First-principles data

Crystal; Symmetry; Case; Functional; mid-gap defect formation energy in the most favourable chemical-potential limit [eV]
Zn2SnSiN4; Pc; Al on Si's site; the study of a defect (r2SCAN+rVV10, against HSE06's band edges, with one trapped carrier's self-interaction removed); 0.89
Sr3Al2O6; I4/mmm; interstitial H; the study of a defect (r2SCAN, against HSE06's band edges); 0.80
Ag2ZnSiTe4; I-4; hydrogen interstitial (H_i); the study of a defect (r2SCAN, against HSE06's band edges); 1.64
C7N2S2F5; C2/c; hydrogen interstitial (H_i); the study of a defect (r2SCAN+rVV10, against HSE06's band edges); 0.26